First-principles data

formula  symmetry  case  method  remark  result
MnFeCo3Ni3  Cccm, No. 66  -  HSE06  -  density of states within about 0.4 eV of the Fermi energy 0.254 states/eV per atom; spin polarization near E_F -17.90 %; largest local magnetic moment (spin contribution) 3.837 μ_B
Ni5Cu7  P3m1  at 1.5 GPa  r2SCAN  -  density of states within about 0.4 eV of the Fermi energy 0.725 states/eV per atom; spin polarization near E_F -38.74 %; largest local magnetic moment (spin contribution) 0.662 μ_B
ZrRe2Pd9  P4/mmm, No. 123  -  PBEsol  -  density of states within about 0.4 eV of the Fermi energy 0.909 states/eV per atom; spin polarization near E_F -0.95 %; largest local magnetic moment (spin contribution) 1.507 μ_B
Zr8Ru3Pd  P4/mmm, No. 123  in the Ti8Ru3Pd lattice  HSE03  -  density of states within about 0.4 eV of the Fermi energy 0.544 states/eV per atom
NbTe2 (niobium ditelluride)  Pa-3, No. 205  -  rev-vdW-DF2  -  density of states within about 0.4 eV of the Fermi energy 1.368 states/eV per atom; ΔE (vs. C2/m phase) 402.5 meV per atom
Sn3Bi2Se3Te3  C2/m, No. 12  (010)-plane biaxial strain: +3%, cell clamped out of plane  EV93  -  density of states within about 0.4 eV of the Fermi energy 0.307 states/eV per atom
Co3PtNi2  I41/amd, No. 141  (001)-plane biaxial strain: +2.4%, cell clamped out of plane  PBEsol  -  density of states within about 0.4 eV of the Fermi energy 1.209 states/eV per atom; spin polarization near E_F -66.44 %; largest local magnetic moment (spin contribution) 1.779 μ_B; strain energy per atom 18.77 meV per atom; half-trace of the in-plane stress tensor (compression negative) 10.66 GPa
Y5Rh2O12  C2/m, No. 12  at 4 GPa  PBEsol  -  density of states within about 0.4 eV of the Fermi energy 0.411 states/eV per atom; spin polarization near E_F -23.08 %
Co3Si  Pm-3m  no spin  MS1  -  density of states within about 0.4 eV of the Fermi energy 1.206 states/eV per atom; energy relative to the ferromagnetically initialized state 66.22 meV per Co atom
WMo2CrC4  Cm, No. 8  -  r2SCAN  -  density of states within about 0.4 eV of the Fermi energy 0.242 states/eV per atom; total energy with respect to the Amm2-ordered phase -2.095 meV per atom
Ru2Ir9Co  P4/mmm, No. 123  under biaxial strain of +1.2% in the (001) plane  r2SCAN  -  density of states within about 0.4 eV of the Fermi energy 0.878 states/eV per atom; spin polarization near E_F -3.05 %
Zr2OsCo  R-3m, No. 166  under biaxial strain of +1.5% in the (110) plane  r2SCAN  not the ground state  density of states within about 0.4 eV of the Fermi energy 0.517 states/eV per atom; largest local magnetic moment (spin contribution) 1.627 μ_B; strain energy per atom 6.526 meV per atom; half-trace of the in-plane stress tensor (compression negative) 3.950 GPa